crystal  space group  system  functional  remark  result
diamond cubic Si  -  Pt–C complex (Pt_Si–C_Si), charge -1, Cs but nearly C3v symmetry, atom: the defect's C, with 3 Si and 1 Pt as neighbours  r2SCAN  -  on-site force constant along the stiffest axis (all other atoms fixed) 16.3 eV/Å²; on-site force constant along the intermediate principal axis (all other atoms fixed) 16.1 eV/Å²; on-site IFC (softest axis, other atoms fixed) 10.2 eV/Å²
α-quartz SiO2  -  C interstitial (C_i), charge -2, C1 symmetry, atom: the defect's C, with 1 O and 2 Si as neighbours  r2SCAN  -  on-site force constant along the stiffest axis (all other atoms fixed) 45.6 eV/Å²; on-site force constant along the intermediate principal axis (all other atoms fixed) 32.0 eV/Å²; on-site IFC (softest axis, other atoms fixed) 6.26 eV/Å²
sapphire (Al2O3)  -  H–C complex (H_i–C_O), charge +3, C1 symmetry, atom: the defect's C, with 1 H, 2 O and 2 Al as neighbours  r2SCAN  -  on-site force constant along the stiffest axis (all other atoms fixed) 53.0 eV/Å²; on-site force constant along the intermediate principal axis (all other atoms fixed) 28.3 eV/Å²; on-site IFC (softest axis, other atoms fixed) 20.3 eV/Å²
monoclinic HfO2  #14  Sr–Si complex (Sr_Hf–Si_Hf), charge -2, C1 symmetry, atom: the defect's Si, with 4 O as neighbours  r2SCAN  -  on-site force constant along the stiffest axis (all other atoms fixed) 41.8 eV/Å²; on-site force constant along the intermediate principal axis (all other atoms fixed) 38.5 eV/Å²; on-site IFC (softest axis, other atoms fixed) 31.9 eV/Å²
4H-SiC  #186  Ti–C complex (Ti_Si–C_Si), 4H polytype, charge 0, C1 symmetry, atom: the defect's C, with 4 C as neighbours  r2SCAN  the defect has a further local mode, which wasn't calculated  on-site force constant along the stiffest axis (all other atoms fixed) 22.9 eV/Å²; on-site force constant along the intermediate principal axis (all other atoms fixed) 20.3 eV/Å²; on-site IFC (softest axis, other atoms fixed) 20.0 eV/Å²
β-Si3N4  -  O–H complex (O_i–H_i), charge +1, C1 symmetry, atom: the defect's H, with 1 O as neighbours  r2SCAN  -  on-site force constant along the stiffest axis (all other atoms fixed) 42.2 eV/Å²; on-site force constant along the intermediate principal axis (all other atoms fixed) 6.05 eV/Å²; on-site IFC (softest axis, other atoms fixed) 1.01 eV/Å²; H − D isotopic difference in harmonic zero-point vibrational energy (ZPVE) 91 meV